Computed values

An O atom (bonded to 2 Ga and 1 Zn at 1.84 to 2.02 Å) in low-density amorphous InGaZnO4 (5.24 g/cm³) (quenched, defect-free, sample ID 7) was studied in HSE06 on r2SCAN geometries (remark: such values missed their lab check; a learned potential made the glass), where its quadrupole coupling C_Q of ¹⁷O equals 5.51 MHz.